Computed values

At the TM level, BiTe₂ (C2/m, no. 12) (remark: doubtful: it includes the strain energy of another functional's geometry) shows an enthalpy of formation of -0.18 eV/atom.
According to DFT (r2SCAN), a freestanding sheet of SbBO₃ has an electron affinity (EA) of 2.02 eV.